At the r²SCAN+rVV10 level, cation-codoped polar orthorhombic ZrO2 containing Sc (3.12% of cation sites) and Ta (3.12% of cation sites) (fully relaxed, single Zr30ScTaO64 SQS) shows a Z*(Sc), mean of 4.09 e, a Z*(Zr), mean of 5.38 e, a Z*(Ta), mean of 6.32 e and a Z*(O), mean of -2.68 e.
According to HSE06 on r²SCAN+rVV10 geometries, erbium-doped AlN, rocksalt phase, doping level 33.3% of cation sites (fully relaxed, single Al32Er16N48 SQS) (remark: the same calculation in r2SCAN+rVV10 missed its lab check) has an energy difference from the wurtzite phase, E − E_wurtzite of 303.3 meV per formula unit.
At the r²SCAN+rVV10 level, polar orthorhombic HfO2 (space group Pca2₁) ((011) orientation, +1% biaxial strain, uniform P reversal, +P → tetragonal → -P) (remark: not checked against measurements; the tetragonal structure is no minimum here, so the path may pass by others) shows a polarization reversal barrier of 88.9 meV per formula unit, a ½ΔP on switching, c-axis component of 51.4 μC/cm2 and an out-of-plane spontaneous polarization of 35.9 μC/cm2.
According to harmonic transition-state theory on r²SCAN+rVV10//rev-vdW-DF2, the decomposition of adsorbed C2H5 to adsorbed C2H4 and adsorbed H on aluminum-terminated RuAl(100) with 9.3 preadsorbed aluminum atoms per square nanometer (in-plane cell area 1.07 nm²) (remark: the same calculation in rev-vdW-DF2 missed its lab check on clean surfaces' barriers) has a 200 °C forward rate constant, log10(k/s⁻¹) of -2.4, a 300 °C forward rate constant, log10(k/s⁻¹) of 0.1, a 400 °C forward rate constant, log10(k/s⁻¹) of 1.9 and a log₁₀(k_−1/s⁻¹), reverse step, per site with θ = 1 for each reacting adsorbate, T = 300 °C of 2.7.
According to r²SCAN, an O atom (bonded to 1 Ga and 3 Zn; 2.96 Å from the defect) at interstitial H (charge -1; as H on metal; nearest metals Ga at 1.6 Å, In at 2.2 Å, Zn at 3.2 Å, Zn at 3.3 Å and Zn at 3.3 Å) in a-In–Ga–Zn–O with cation ratio In:Ga:Zn = 3:1:2 (remark: such values missed their lab check; a learned potential made the glass; usually not the lowest form at this charge; the sign means little, as η is near 1) has a C_Q(¹⁷O) of -3.76 MHz and a quadrupolar asymmetry parameter ηQ of 0.94.
According to optB88-vdW//rev-vdW-DF2, Al(N(CH3)2)_ads + H_ads → Al_ads + HN(CH3)2_ads on a NiAl(110) slab with a mixed Al/Ni top layer (remark: this method puts whole depositions too far uphill) has a ΔEr (each adsorbed species calculated separately) of 0.58 eV.
At the transition-state theory on PBE0-D3(BJ) with Lindemann falloff level, the gas-phase reaction SiH3N(CH3)2 → HN(CH3)2 + SiH2 (remark: the same calculation in ωB97M-V missed its lab check on main-group rates; the saddle lies below the separated products) shows a log10 of the rate constant in s⁻¹ at 300 °C in 100 Pa of N2 of -10.6.
According to PBE0-D3(BJ)//ωB97X-D3(BJ), the gas-phase dipolar dissociation e⁻ + AlH2(OH2) → AlH2⁻ + H2O⁺ + e⁻ (remark: not checked against measurements) has a 0 K thermochemical threshold energy of 12.04 eV.
At the ωB97X-D3(BJ) level, gaseous LaCp3⁻ (doublet, anion of: tris(cyclopentadienyl)lanthanum) shows a smallest lanthanum–carbon internuclear separation (central atom to ligand) of 2.839 angstrom, a maximum La–C distance (central atom to ligand) of 2.856 angstrom and a ∠Cp–La–Cp of 120 °.
At the r²SCAN level, an O atom (bonded to 1 In and 2 Ga; 2.68 Å from the defect) at an O vacancy (charge +2; the missing O was bonded to 1 In, 1 Ga and 1 Zn; nearest metals Ga at 2.3 Å, In at 2.5 Å, Zn at 2.7 Å, Ga at 2.7 Å and Ga at 3.2 Å) in amorphous InGaZnO4 (remark: such values missed their lab check; a learned potential made the glass) shows a C_Q(¹⁷O) of 6.25 MHz and a quadrupolar asymmetry parameter ηQ of 0.27.
According to r²SCAN, GaN (wurtzite), Sc content 45.8% of cation sites (fully relaxed, single Ga26Sc22N48 SQS) (remark: not checked against measurements) has a stiffened longitudinal acoustic velocity along c of 6.81 km s⁻¹.
According to LAK on r²SCAN geometries, an O atom (bonded to 2 In and 2 Zn; 3.92 Å from the defect) at an O vacancy holding one H (charge -1; as H on metal; the missing O was bonded to 2 Ga and 1 Zn; nearest metals In at 1.8 Å, Zn at 2.1 Å, Ga at 2.7 Å, In at 3.0 Å and Ga at 3.1 Å) in amorphous In-Ga-Zn oxide (In:Ga:Zn = 1:1:2) (remark: such values missed their lab check; a learned potential made the glass; it may ionize in a larger cell; metals trap two of the electrons, and in HSE06 such forms are almost never as stable as charge +1) has a C_Q(¹⁷O) of 1.03 MHz.